DFT results

Task: estimate the PBEsol result for elpasolite Rb2NaAlF6.
Answer: calculated widest gap near the Fermi level 6.991 eV and calculated gap between filled and empty levels 6.991 eV

Q: What does HSE06 give for In5GaAl3As9 (P1, #1) (intermediate pair)?
A: The calculated widest gap near the Fermi level is 1.111 eV and the calculated gap between filled and empty levels is 1.111 eV.